First-principles data

* low quartz (silica), S-on-O substitution paired with a Ga-on-Si substitution (S_O–Ga_Si), charge -1, atom: Ga with 3 O at 1.80 to 1.82 Å and 1 S at 2.20 Å, part of the defect: PBEsol ΔSCF on r2SCAN geometries (remark: such values missed their lab check, which had only other elements) Ga 2p core-level binding energy shift relative to substitutional Ga on the Si site in charge state -1 0.00 eV
* Al2O3/Al0.25Ga0.75N(0001) stack, Ga atom (bonded to 3 N at 1.87 Å; 2.4 Å from the defect's centre; 5.9 Å into the Al0.25Ga0.75N from the interface at the Ga face (0001) of Al0.25Ga0.75N) at an N vacancy (charge +3; 6.1 Å into the Al0.25Ga0.75N from the interface at the N face (000-1) of Al0.25Ga0.75N) in a stack: r2SCAN ΔSCF on HSE06 geometries (remark: atoms' shifts narrowly missed their lab check; one small model of the interface; the glass has partly ordered) Ga 2p binding energy shift referenced to the average in the interior of defect-free Al0.25Ga0.75N 1.94 eV
* monoclinic gallium oxide, Cl-on-O substitution (Cl_O), charge +1, on the O site with 3 Ga at 1.84 to 1.94 Å, atom: Ga with 3 O at 1.80 to 1.81 Å and 1 Cl at 2.27 Å, 2.3 Å from the defect: r2SCAN ΔSCF (remark: such values missed their lab check, which had only other elements) Ga 2p XPS chemical shift vs. the equivalent site in the defect-free crystal 0.97 eV, Ga 2p binding energy minus its site-averaged value in the defect-free lattice 1.01 eV, Ga 2p initial-state CLS vs. the equivalent site in defect-free bulk 1.11 eV, final-state term of the Ga 2p CLS (referenced to the equivalent site in the defect-free bulk) -0.14 eV
* amorphous InGaZnO4 of low density (5.24 g/cm³), metal atom (of those within 4 Å) whose 1s level changes most at an O vacancy (charge +2): HSE06 ΔSCF on r2SCAN geometries (remark: not checked against measurements; a learned potential made the glass; without the cell's charged background, about 0.2 eV higher per unit of positive charge; some sites include a lasting rearrangement of the glass) site-averaged Ga 2p CLS (7 Ga sites, site BE minus mean Ga BE in the defect-free film) 0.68 eV, Ga 2p BE shift vs. the defect-free film's Ga mean (lowest of 7 Ga sites) -0.59 eV, XPS binding-energy shift of Ga 2p from the gallium average in the defect-free film (highest value among 7 sites where the probed atom is Ga) 1.79 eV